{"compound": "monoclinic hafnium oxide", "space_group": "P21/c", "system": "La–vacancy defect pair (La_{Hf}–V_{O}), charge -2, spin 1/2, on the O site with 3 Hf at a mean 2.08 Å, about C1 symmetry, nucleus: Hf with 7 O at 2.10 to 2.24 Å, 3.27 Å from the atom with the most spin", "method": "DD-PBE0 on HSE06 geometries", "net spin on the atom (in its Voronoi cell) [electrons]": 0.121}
{"compound": "AlMe2Cl adsorbed on amorphous Si3N4 with 4.3 NH2 and 4.3 NH per nm²", "system": "0.86 intact molecules per nm²", "method": "CCSD(T)-corrected RPA+rSE//r2SCAN+rVV10", "remark": "not checked against measurements; one small patch, and a learned potential made the glass; counts from the monomer, though the vapour can be largely dimers; the surface is metastable, as it has a lower form", "adsorption energy (negative if bound) [eV]": -1.91}
{"compound": "the reaction NH3* + F* → NH2* + HF* on Ru(0001)", "method": "rev-vdW-DF2", "remark": "this method missed its lab check; a lower minimum lies just before the saddle", "activation barrier from the separately adsorbed reactants [eV]": 0.82}
{"compound": "dissociative electron attachment to gas-phase TiFCl3 yielding TiFCl2⁻ + Cl", "method": "r2SCAN-D4//ωB97X-D3(BJ)", "remark": "not checked against measurements", "thermochemical threshold energy at 0 K [eV]": 2.64}
{"compound": "intermediate complex in the ligand exchange WOCl4 + BH3 → WH(O)Cl3 + BH2Cl in the gas phase", "system": "spin multiplicity 1, containing both the breaking and the forming bonds", "method": "PW6B95-D3(BJ)//ωB97X-D3(BJ)", "remark": "not checked against measurements", "enthalpy at 298 K relative to the separated reactants [kJ/mol]": -68.7}
{"compound": "Mo5/Ti(0001)", "system": "lowest-energy structure found, unreacted with the surface", "method": "DFT (PBEsol)", "remark": "the same calculation in r2SCAN+rVV10 missed its lab check; includes a change of the slab's own moment; rests on an intact structure that is metastable against reacting with the surface; the program warned about an electronic state; the slab's magnetism may be an artefact", "energy to detach one atom as an isolated adatom [eV]": 0.77}
{"compound": "bare Rh(111)", "system": "reaction Ni(CO)4 → Ni(CO)3* + CO* (dissociative adsorption), 0.99 nm² cell", "method": "rev-vdW-DF2//r2SCAN+rVV10", "remark": "not checked against measurements; its electronic state is in doubt; r2SCAN+rVV10's magnetism here may be an artefact", "adsorption energy before reaction (negative if bound) [eV]": -3.43, "reaction energy (from the separated reactants to the product) [eV]": -3.79}
{"compound": "gaseous BHI", "system": "name: hydridoiodoboron", "method": "ωB97M-V//ωB97X-D3(BJ)", "adiabatic ionization energy [eV]": 7.21}
{"compound": "silicon carbide", "space_group": "P63mc", "system": "As dopant on the Si sublattice at the C core of the 90° Shockley partial on the basal plane, 4H polytype, Burgers vector 1/3⟨1-100⟩, line along ⟨11-20⟩, glide plane (0001), core structure: glide set, with the double-period reconstruction, one defect per 12.3 Å of line", "method": "dielectric-dependent r2SCAN hybrid on r2SCAN geometries", "remark": "the same calculation in r2SCAN missed its lab check in Si", "binding energy to the dislocation (positive if they attract, charge +1) [eV]": 0.28}
{"compound": "Co(CO)3(NO) on clean Si(100)-p(2×2) with buckled dimers", "system": "0.85 intact molecules per nm²", "method": "r2SCAN+rVV10", "deformation energy of the surface [eV]": 1.71, "deformation energy of the adsorbate [eV]": 4.24, "interaction energy of the deformed adsorbate and surface [eV]": -8.48, "nonlocal dispersion term of the adsorption energy [eV]": -0.41}
{"compound": "S-doped Σ13 (320)[001] symmetric tilt GB in fcc Cu", "system": "substitutional solute on the Cu site, 4.34 atoms nm⁻²", "method": "DFT (r2SCAN)", "remark": "the solute changed the boundary's structure", "shortest S-Cu distance [Å]": 2.22, "Bader charge of the S solute [e]": -0.80, "expansion normal to the boundary, relative to the clean one [Å]": 0.05}
{"compound": "GaN(0001), with three F for every four top Ga atoms", "system": "reaction Ga* + F* + Hhfac(g) → Ga(hfac)* + HF(g) at a top Ga atom (originally bonded to 3 N and 3 F), simulation cell with a 1.40 nm² cross-section parallel to the surface", "method": "r2SCAN+rVV10", "remark": "not checked against measurements; the polar slab has an unscreened field", "reaction energy of the ligand's uptake [eV]": -1.41}
{"compound": "a-Al2O3 (7.2 OH/nm²)", "system": "O atom (in CH3O3S; bonded to S, and to Al of the surface) of reacted MeSO3H (split into CH3O3S (on Al) and H (on O)), surface concentration Γ = 0.90 nm⁻²", "method": "r2SCAN ΔSCF on r2SCAN+rVV10 geometries", "remark": "not checked against measurements; one small patch, and a learned potential made the glass; the surface is metastable, as it has a lower form; other products may be lower", "core-level O 1s binding-energy shift (relative to O bonded to S in gaseous MeSO3H) [eV]": -0.73, "initial-state part of the O 1s shift (relative to O bonded to S in gaseous MeSO3H) [eV]": 0.38, "final-state (screening) part of the O 1s shift (relative to O bonded to S in gaseous MeSO3H) [eV]": -1.11}
{"compound": "an O vacancy in amorphous In-Zn oxide (In:Zn = 1:1)", "system": "162-atom sample no. 3", "method": "HISS + transition-state theory with r2SCAN prefactors", "remark": "a learned potential made the glass; not checked against measurements; the highest saddle's energy is only estimated", "activation energy of the defect's diffusivity (charge +2, 100 to 400 °C) [eV]": 1.23, "log10 of the diffusivity's Arrhenius prefactor in cm²/s (charge +2, 100 to 400 °C)": -2.0}
{"compound": "the reaction SiBrI3* → SiI3* + Br* on Si-terminated C54-TiSi2(111)", "method": "rev-vdW-DF2", "remark": "this method missed its lab check; only an estimate, as no saddle converged", "activation barrier from the adsorbed reactant [eV]": 0.22, "energy of the transition state relative to the gas-phase reactant [eV]": -0.53}
{"compound": "gaseous Hf(CF3)(OMe)3", "system": "name: trimethoxo(trifluoromethyl)hafnium", "method": "ωB97X-D3(BJ)", "zero-point energy [eV]": 3.749}
{"compound": "one Ta atom on free-standing monolayer 1T-TiS2 with two S vacancies, one in each face and as close as they can be", "method": "HSE06+rVV10 on r2SCAN+rVV10 geometries", "remark": "not checked against measurements; the empty opening is metastable; assumes that the spin changes freely; a lower state that displaces an atom of the sheet isn't counted", "barrier to pass through the sheet from its deepest site [eV]": 1.78}
{"compound": "Heusler AlZrCu2", "system": "relaxed using the r2SCAN functional", "method": "PBEsol + Boltzmann transport with a constant mean free path", "remark": "not checked against measurements", "transverse orbital magnetoresistance Δρ/ρ (averaged over three axes, with field times mean free path at 100 T nm) [%]": 0.19, "transverse orbital magnetoresistance Δρ/ρ (averaged over three axes, with field times mean free path at 1000 T nm) [%]": 11, "longitudinal orbital magnetoresistance Δρ/ρ (averaged over three axes, with field times mean free path at 100 T nm) [%]": 0.27, "longitudinal orbital magnetoresistance Δρ/ρ (averaged over three axes, with field times mean free path at 1000 T nm) [%]": 15}
{"compound": "the gas-phase dissociative electron attachment e⁻ + HfCl(OMe) → HfCl + OCH3⁻", "method": "r2SCAN-D4//ωB97X-D3(BJ)", "remark": "not checked against measurements; the spin-orbit correction may lower a closed shell slightly too much", "thermochemical threshold energy at 0 K [eV]": 3.89}
{"compound": "gas-phase reaction MoO2Cl2 + C6H5OH → MoO2(OC6H5)Cl + HCl", "system": "second reactant: a molecular model of a phenolic hydroxyl; surface modeled: an oxidised carbon mask, or a resist", "method": "transition-state theory with Eckart tunneling on ωB97M-V//ωB97X-D3(BJ)", "remark": "not checked against measurements", "log10 of the reaction probability per collision (100 °C, high-pressure limit)": -11.6, "log10 of the reaction probability per collision (200 °C, high-pressure limit)": -10.5, "log10 of the reaction probability per collision (300 °C, high-pressure limit)": -9.7, "log10 of the reaction probability per collision (400 °C, high-pressure limit)": -9.2}
{"compound": "a-In–Ga–Zn–O with cation ratio In:Ga:Zn = 3:1:1", "system": "In atom (bonded to 5 O; 3.55 Å from the defect) at an O vacancy holding one H (charge +1; as H on metal; the missing O was bonded to 2 In and 1 Zn; nearest metals In at 1.9 Å, In at 2.2 Å, Zn at 3.0 Å, Ga at 3.2 Å and In at 3.7 Å)", "method": "DFT (r2SCAN)", "remark": "not checked against measurements; a learned potential made the glass; includes a lasting rearrangement of the glass; without the cell's charged background, about 0.2 eV higher per unit of positive charge; with the core hole its sign may differ", "initial-state In 1s binding-energy shift (relative to its element's mean in the defect-free film) [eV]": -0.23, "initial-state In 1s binding-energy shift (relative to the same atom without the defect) [eV]": -0.12}
{"compound": "zinc-blende Ge0.5Si0.5", "system": "Pd at an interstitial site", "method": "DFT (r2SCAN)", "Bader charge of the Pd atom (defect charge 0) [e]": -0.45}
{"compound": "lone Mg atom on a substrate-free pristine 1T-SnS2 single layer", "method": "HSE06+rVV10 on r2SCAN+rVV10 geometries", "remark": "the same calculation in r2SCAN+rVV10 missed its lab check; may not be converged", "energy relative to the free atom (at the transition state for passing through) [eV]": 1.37}
{"compound": "the coincidence interface of Al-terminated θ-CuAl2(001) with two sheets of graphene", "system": "matched at 3:20 surface cells, rotated by 15°, graphene strained by 3.5% and -0.4%", "method": "r2SCAN+rVV10", "remark": "an idealized interface; the partner is strained, as a thick film wouldn't be; a lower structure may exist", "shortest Al-C distance across the interface [Å]": 3.50, "shortest Cu-C distance across the interface [Å]": 4.48}
{"compound": "gas-phase reaction [GaCl2(OMe)]2 → 2 GaCl2(OMe)", "method": "a collision-limit estimate on ωB97M(2)//PBE0-D3(BJ)", "remark": "not checked against measurements", "log10 of an upper bound on the high-pressure rate constant in s⁻¹ (200 °C)": -4.5, "log10 of an upper bound on the high-pressure rate constant in s⁻¹ (300 °C)": -0.2, "log10 of an upper bound on the high-pressure rate constant in s⁻¹ (400 °C)": 2.9}
{"compound": "CH3NC(CH3)NCH on Ni(111)", "method": "rev-vdW-DF2", "net Bader charge on the adsorbate [e]": -0.53, "work function change on adsorption (one adsorbate per 0.85 nm²) [eV]": -1.72, "highest harmonic wavenumber of the adsorbate [cm-1]": 3060}
{"compound": "thorium segregated at the Ir(111)∥TiN(001) coincidence interface", "system": "on the most strongly compressed Ir site, 1.02 nm²/solute, 16:11 matched surface cells, rotated 4.3°, TiN strained by 3.6%/0.3%", "method": "DFT (r2SCAN)", "remark": "not checked against measurements; an idealized interface, with no sites tried inside the TiN", "segregation energy from a substitutional site in bulk Ir (negative if bound) [eV]": -0.67}
{"compound": "iridium", "space_group": "Fm-3m", "system": "W diffusion via vacancies, replacing iridium, with an iridium-site vacancy as its partner", "method": "RPBE on r2SCAN geometries", "remark": "the same calculation in r2SCAN missed its lab check on differences between solutes", "activation energy of diffusion with equilibrium vacancies [eV]": 4.45, "activation energy of diffusion at a fixed vacancy concentration [eV]": 2.97}
{"compound": "the 180° domain wall on (100) in tetragonal KNbO3", "system": "at -1% biaxial strain across the polar axis", "method": "r2SCAN+rVV10", "mean bond length of Nb (inside a domain) [Å]": 2.003, "mean bond length of K (inside a domain) [Å]": 2.826, "mean bond length of Nb (at the wall) [Å]": 2.003, "mean bond length of K (at the wall) [Å]": 2.825, "mean bond length of K (at the moving wall's transition state) [Å]": 2.825, "mean bond length of Nb (at the moving wall's transition state) [Å]": 1.997}
{"compound": "isolated system of one neutral chromium atom and one neutral rhenium atom", "system": "energetically most favorable electronic state identified", "method": "scalar-relativistic r2SCAN", "energy of the next electron configuration found above the lowest (0.8 Å apart) [eV]": 0.64, "energy of the next electron configuration found above the lowest (0.9 Å apart) [eV]": 0.58, "energy of the next electron configuration found above the lowest (1 Å apart) [eV]": 0.48, "energy of the next electron configuration found above the lowest (1.1 Å apart) [eV]": 0.28, "energy of the next electron configuration found above the lowest (1.2 Å apart) [eV]": 0.03, "energy of the next electron configuration found above the lowest (1.3 Å apart) [eV]": 0.24}
{"compound": "reaction Mo(CH2CHCH2)(Cp)* → Mo(CH2CHCH2)* + (Cp)* on Mo(321)", "method": "harmonic transition-state theory on r2SCAN+rVV10//rev-vdW-DF2", "remark": "the same calculation in rev-vdW-DF2 missed its lab check on barriers; the barrier may be too low, as DFT didn't follow the whole path; the barrier may be far too high, as the path may not begin at the reactant's lowest pose", "log10 of the forward rate constant in s⁻¹ (200 °C)": 2.1, "log10 of the forward rate constant in s⁻¹ (300 °C)": 4.2, "log10 of the forward rate constant in s⁻¹ (400 °C)": 5.6, "log10 of the backward rate constant in s⁻¹ (300 °C, per site at unit coverages)": 1.6}
{"compound": "gaseous Ti(NH3)", "system": "name: amminetitanium", "method": "PBE0-D3(BJ)//ωB97X-D3(BJ)", "remark": "not checked against measurements", "vertical ionization energy [eV]": 5.09, "adiabatic ionization energy [eV]": 5.09}